With HSE, we obtain for Ag on the Ti site in tetragonal strontium titanium oxide in I4/mcm, no. 140 (charge 0, spin 1/2, about C1 symmetry, nucleus: Ti with 6 O at 1.87 to 2.05 Å, 3.96 Å from the atom with the most spin, mean of 2 alike) (remark: not checked against measurements; this charge is never the stable one; some of the distortion may be the host's own) an e²qQ/h of ⁴⁷Ti of -20.8 MHz and an EFG asymmetry (Vxx − Vyy)/Vzz of 0.36. Calculations on the Ti–Ge complex (Ti_{Ga}–Ge_{Ga}) in monoclinic gallia (charge +1, spin 1/2, on the Ga site with 4 O at a mean 1.84 Å and the Ga site with 6 O at a mean 2.00 Å, about C1 symmetry, nucleus: Ti with 6 O at 1.96 to 2.13 Å, part of the defect and with the most spin) with r2SCAN on HSE06 geometries (remark: not checked against measurements) yield an e²qQ/h of ⁴⁷Ti of 29.3 MHz. Calculations on Ni on Ti's site in rutile TiO2 in P42/mnm (charge +1, spin 1/2, about C1 symmetry, nucleus: Ti with 6 O at 1.80 to 2.19 Å, 2.19 Å from the atom with the most spin) with HSE (remark: not checked against measurements; this charge is never the stable one; the ground state is unsure) yield an e²qQ/h of ⁴⁷Ti of 32.9 MHz and an EFG asymmetry (Vxx − Vyy)/Vzz of 0.39. With HSE, we obtain for the F–Ti complex (F_{i}–Ti_{Zr}) in baddeleyite (zirconium oxide) (charge -2, spin 1/2, about C1 symmetry, nucleus: Ti with 7 O at 1.97 to 2.44 Å, part of the defect and with the most spin) (remark: not checked against measurements) an e²qQ/h of ⁴⁷Ti of 38.7 MHz and an EFG asymmetry (Vxx − Vyy)/Vzz of 0.08.